Calculated properties

According to LDA, a (10-10)-oriented In5AlAs6 surface (P31m) (6.4-Å-thick slab) has an ionization potential (IP) of 5.4 eV.
At the r2SCAN level, a neutral Al vacancy in Nb2Al (I4/mcm) (24-atom cell) shows an average outward displacement of the defect's nearest neighbors of -0.090 angstrom and a maximum host-atom displacement of 0.117 angstrom.
At the r2SCAN level, ZrMn2B2 (I4/mmm) shows a length of lattice vector a of 3.445 angstrom and a unit-cell edge length c of 9.232 angstrom.
According to HSE06, a neutral P-on-Ti antisite in TiIrP (Pnma) (24-atom cell) has an average DOS within approximately ±0.4 eV of the Fermi level of 0.235 states/eV per atom.
At the SevenNet-0 (machine-learned potential) level, a 2D sheet of CoTeI (P21/m) (layer count 1) (remark: doubtful: it includes the strain energy of another functional's geometry) shows a ΔEf of -0.2 eV per atom.
According to PBEsol, a neutral Vac_C center in Ti3CS (Cmcm) (pure-element reservoirs, 30-atom supercell) has an E_f of 2.2 eV.
According to r2SCAN+D3(BJ)-ATM, S substituting for O (site 3 of 4) in K6CuSi2O8 (P-1) (6.25% S) has a calculated HOMO-LUMO energy gap ΔEHL of 1.103 eV.
At the HSE06+D3 level, a 2D sheet of Nb2Mo2O11 (R-3m) (2-layer slab) shows a me* of 0.55 mₑ.
At the r2SCAN level, a (11-20)-oriented InGa4P2Sb3 surface (R3m) (6.3-Å-thick slab) shows an ionization potential (IP) of 5.1 eV.
At the PET-MAD-S 1.6 (machine-learned potential) level, ScNb2B6 (P6/mmm) shows a compression modulus of 198 GPa.
At the PBEsol level, the (11-20) surface of Mg2SeTe (R-3m) (12.1 Å film) shows a specific surface energy of 0.6 J/m^2.
At the PBEsol level, a Cd_Tl center in RbTlI2 (R3m) (substitution level 1/7) shows a M_tot per cell of 1 μ_B and a maximum site-projected spin moment of 0.466 μ_B.
According to MACE-MPA-0 (machine-learned potential), a (010)-oriented Sc2CoSi2 surface (C2/m) (7.8-Å-thick slab) has a specific surface energy of 1.9 J/m^2.
According to r2SCAN, NbWIr6 (P-6m2) has a length of lattice vector a of 5.527 angstrom and a unit-cell edge length c of 4.421 angstrom.
According to HSE06, GaAl2Sb3 (Cc) has a calculated bandgap of 1.5 eV.
According to r2SCAN, a (001)-oriented CsInBr2 surface (C2/c) (13.3-Å-thick slab) has an electron affinity (EA) of 1.8 eV.
According to PBEsol, a Bi_Se center (site 2 of 2) in ordered In0.5Al0.5Se (Cc) (substitution level 1/16) has a substitution energy E_sub of 2.2 eV.
At the OFR2 level, an In_Mg center in MgAg4Al2 (R-3m) (substitution level 1/4) shows an average DOS within approximately ±0.4 eV of the Fermi level of 0.303 states/eV per atom.
At the PBE0 level, a neutral Al_i center in La2ScAlO6 (R3) (30-site supercell) (remark: doubtful: the moment doesn't fit the electron count, so bands are partly filled on this k-mesh) shows a calculated max. energy gap near EF of 2.160 eV, a calculated HOMO-LUMO energy gap ΔEHL of 0.000 eV, a M_tot per cell of 0.778 μ_B and a maximum site-projected spin moment of 0.212 μ_B.
At the PET-OMat-S (machine-learned potential) level, Sr2CaPbS4 (P2/m) shows a compression modulus of 51 GPa.
According to r2SCANh, Sc2TiVO6 (R3) (remark: not the ground state) has a calculated max. energy gap near EF of 3.019 eV, a calculated HOMO-LUMO energy gap ΔEHL of 1.547 eV and a maximum site-projected spin moment of 2.234 μ_B.
According to HISS, a (001)-oriented lanthanum orthovanadate surface (I41/a) (14.8-Å-thick slab) has an electron affinity (EA) of 3.1 eV.
At the PET-OMat-S (machine-learned potential) level, a Ni_Mn center in MnAu7 (C2/m) (substitution level 1/4) shows a substitution energy E_sub of 0.6 eV.
At the HSE06 level, a Sn_Zn center (site 2 of 2) in 4H-zinc monosulfide (P63mc) (substitution level 1/16) shows a substitution energy E_sub of 2.8 eV.